DFT results

Crystal  Space group  Case  Functional  ΔE<sub>f</sub> [eV/atom]
Bi9VO16  P4/n  -  r²SCAN  -1.5
Rb<sub>4</sub>W<sub>4</sub>O<sub>13</sub>  Cmcm, orthorhombic  -  r²SCAN  -2.3
Rb<sub>2</sub>Lu<sub>2</sub>Ti<sub>3</sub>O<sub>10</sub>  P2<sub>1</sub>/c, monoclinic  -  r²SCAN  -3.3
HfFeOs2Al2  P-3m1  -  r²SCAN  -0.4
RbAsSeS<sub>5</sub>  Pmn2<sub>1</sub>, orthorhombic  ISPIN = 1  r²SCAN+rVV10  -0.3
Ti9C6Bi2  C2/m  -  r²SCAN  -0.8
Dy2ScAlO6  P21/c  -  r²SCAN  -3.8
Mg<sub>7</sub>Cd<sub>8</sub>SnSi<sub>16</sub>P<sub>32</sub>  P-4, tetragonal  -  r²SCANh  -0.4
Ta<sub>2</sub>NiOs<sub>2</sub>Rh  Pmma, orthorhombic  -  GGA-PBEsol  -0.3
CsLaCu2OI4  P2/m  -  GGA-PBEsol  -1.3
Pt<sub>2</sub>SiP<sub>2</sub>Se  Pca2<sub>1</sub>, orthorhombic  -  r²SCAN+rVV10  -0.7
Nb<sub>13</sub>O<sub>33</sub>  C2, monoclinic  -  r²SCAN  -2.8